Computed values

compound & system & functional & remark & transition level above valence band of 4H-SiC (0/-1) [eV] & transition level above valence band of 4H-SiC (-1/-2) [eV] \\
\hline
near-interfacial O_i defect in the SiO2-on-4H-SiC(11-20) structure & 1.7 Å into the 4H-SiC from interface 2, bonded to 3 Si at charge +2, bonded to 1 C + 1 Si at charge -2 & DFT (r2SCAN) & one site in one model; a metastable level in HSE06; includes a wider rearrangement of the stack; the same calculation in HSE06 missed its lab check & 2.52 & 2.55 \\